formula; system; theory; remark; result
Mo deposition on an Mo(321) substrate by thermal ALD with sequential exposures to MoOCl4 and then Al(CH3)3; doses: 10 Pa for 2 s then 100 Pa for 10 s, with 5 s purges; a mean-field microkinetic model on rev-vdW-DF2 (worse than guessing on published processes); "this model missed its lab check; every site acts as a step edge in the model; saturation is unsure, as dense layers rebuild the surface; no growth of Mo, with solid C favoured; that may be false, as this functional puts deposition too far uphill; not yet steady"; net growth per cycle (GPC) of Mo at 100 °C 0.00 atoms/nm²
thermally activated (plasma-free) ALD of MoSi2 on tetragonal MoSi2(112) with Si termination, half-cycles in the order MoBr4, SiH3N(CH3)2; doses: 10 Pa for 2 s then 100 Pa for 10 s, with 5 s purges; a mean-field microkinetic model on r2SCAN+rVV10//rev-vdW-DF2 (worse than guessing on published processes); "this model missed its lab check; growth from the precursor alone may be false; some by-products' volatility is assumed; saturation is unsure, as dense layers rebuild the surface; no growth of MoSi2; that may be false, as this functional puts deposition too far uphill"; "net growth per cycle (GPC) of Mo at 100 °C 0.00 atoms/nm²; net growth per cycle (GPC) of Si at 100 °C 0.00 atoms/nm²"
thermal ALD of Mo3Si on Si-terminated Mo3Si(110) from Mo(PF3)6, then SiHCl3, then H2; doses: 10 Pa for 2 s then 100 Pa for 10 s then 100 Pa for 10 s, with 5 s purges; a mean-field microkinetic model on RPBE//rev-vdW-DF2 (worse than guessing on published processes); "this model missed its lab check; no growth of Mo3Si; that may be false, as this functional puts deposition too far uphill; not yet steady"; "net growth per cycle (GPC) of Mo at 100 °C 0.00 atoms/nm²; net growth per cycle (GPC) of Si at 100 °C 0.00 atoms/nm²"